| Crystal | Symmetry | Functional | Result |
|---|---|---|---|
| La3Al4Ge4 | C2/m | r2SCAN | interband ε2 (3 eV) 16; interband ε2 (5 eV) 8.3 |
| Mn2NiCuSb2 | R3m | r2SCAN | interband ε2 (3 eV) 18; interband ε2 (5 eV) 9.8 |
| Mo3ReBe8 | P3m1 | r2SCAN | interband ε2 (3 eV) 21; interband ε2 (5 eV) 9.7 |
| Mo4Ni2C | Fd-3m | r2SCAN | interband ε2 (0.5 eV) 59; interband ε2 (0.75 eV) 60; interband ε2 (1 eV) 47; interband ε2 (1.25 eV) 44; interband ε2 (1.5 eV) 46; interband ε2 (2 eV) 32 |